Simulation summary

Calculations on the reaction Si-O + H2O → Si-OH + H-O of one molecule with one Si-O bond in normal-density amorphous SiO2 generated by bond switching (averaged over 3 representative bonds) with PBE0-D3(BJ) on r2SCAN+rVV10 geometries (remark: barely checked against measurements; the glass is a bond-switching model; probably about 0.2 eV too low, to judge by coupled cluster on molecules; at some sites the attacked bond doesn't fully break; at some sites a higher saddle may lie on the way) yield a transition-state energy (relative to the free gas and the empty glass) of 1.66 eV and an activation barrier (from the molecule's lowest state beside the bond) of 2.02 eV.